First-principles data

r2SCAN+rVV10 gives Rb₃Sc₈S₁₂ (No. 12) a shear elastic modulus of 45 GPa and a Young's modulus of elasticity of 111 GPa.
r2SCAN+rVV10 predicts that BaRuP₂O₇ (No. 14) has a shear elastic modulus of 36 GPa and a Young's modulus of elasticity of 94 GPa.
DFT (r2SCAN) predicts that Ti₅TaC₂N₄ (No. 65) has a shear elastic modulus of 213 GPa and a Young's modulus of elasticity of 516 GPa.
r2SCAN+rVV10 gives NaBa₇MnMo₇O₃₂ (No. 81) a shear elastic modulus of 24 GPa and a Young's modulus of elasticity of 64 GPa.
r2SCAN+rVV10 predicts that half-Heusler LiMgAs has a shear elastic modulus of 41 GPa and a Young's modulus of elasticity of 98 GPa.
DFT (r2SCAN) gives Ni8PdPt3Ir4O32 (P2) a shear elastic modulus of 95 GPa and a Young's modulus of elasticity of 244 GPa.
DFT (PBEsol) gives U₃Hf₅C₈ (No. 12) a shear elastic modulus of 111 GPa and a Young's modulus of elasticity of 285 GPa.
DFT (r2SCAN) predicts that Pb₄PtIr₃O₁₄ (No. 166) has a shear elastic modulus of 94 GPa and a Young's modulus of elasticity of 240 GPa.
r2SCAN+rVV10 gives Zn₃Al₂Ge₃As₈ (No. 217) a shear elastic modulus of 42 GPa and a Young's modulus of elasticity of 105 GPa.
DFT (PBEsol) predicts that ScHfOs2 (Fm-3m) has a shear elastic modulus of 103 GPa and a Young's modulus of elasticity of 266 GPa.
DFT (r2SCAN) predicts that Li₁₀Mg₃Zn₇N₁₀ (No. 21) has a shear elastic modulus of 92 GPa and a Young's modulus of elasticity of 220 GPa.
DFT (r2SCAN) gives Ti₄C₃As (No. 194) a shear elastic modulus of 119 GPa and a Young's modulus of elasticity of 300 GPa.